Computed values

| Formula | Space group | Method | Remark | Formation energy [eV/atom] | expt. |
|---|---|---|---|---|---|
| tetragonal BaPbCl4 | P4/mmm, #123 | optB88-vdW | - | -2.14 | - |
| trigonal Al6P4AsSb | P3m1, #156 | LAK | doubtful: it includes the strain energy of another functional's geometry | -0.58 | - |
| rhombohedral lithium aluminate (LiAlO2) | R-3m, #166 | RPA@r2SCAN | - | -2.82 | LiAlO2 (phase not stated): formation enthalpy -1189.6 kJ/mol (298 K) |
| rhombohedral YAl2Ga2N5 | R3m, #160 | SevenNet-l3i5 (machine-learned potential) | - | -0.92 | - |
| trigonal Ti4SnS5Se5 | P3m1, #156 | DFT (r2SCAN) | doubtful: it includes the strain energy of another functional's geometry | -1.20 | - |
| trigonal WTa2Mo6 | P-31m, #162 | LAK | - | -0.08 | - |
| AgIn2 | Fm-3m | DFT (r2SCAN) | - | -0.06 | - |
| Pb3SiO8 | R-3 | AM05 | doubtful: it includes the strain energy of another functional's geometry | -1.10 | - |
| monoclinic CaGeCl4 | C2/m, #12 | r2SCAN+rVV10 | - | -1.82 | - |
| La4Ga2O | I4/mmm | SevenNet-0 (machine-learned potential) | - | -1.18 | - |
| MAX-phase Zr2GaC | - | DFT (r2SCAN) | - | -0.87 | - |
| monoclinic Sr2Pd2Au2SiGe3 | C2, #5 | r2SCAN+SOC | - | -0.64 | - |